According to r2SCAN meta-GGA, tetragonal ordered CoGa0.8Al0.2 in #123 (+1.5% uniaxial strain along [110]) has an energy relative to the unstrained cell of 2.281 meV/atom and a uniaxial stress, positive in tension of 4.066 GPa.
At the EAM (force field) level, D0a Ni3Ta (+2% uniaxial strain along [100]) shows an energy relative to the unstrained cell of 3.674 meV/atom and a uniaxial stress, positive in tension of 5.037 GPa.